Q: What does MACE-MPA-0 (machine-learned potential) give for ordered Mg$_{0.5}$Zn$_{0.5}$O [R-3m, rhombohedral]?
A: The total-energy difference E − E_P4/mmm is 8.24 meV/atom.